DFT results

Formula; System; Functional; Remark; V_rel (q = +1, E_F = VBM) [Å^3]; Relaxation volume for q = +1, E_F at the CBM [Å^3]
magnesium oxide (MgO); complex formed by sodium at the magnesium position and boron at the magnesium position, ground-state configuration in each charge state; DD-r²SCAN; not checked against measurements; 8.3; 18.7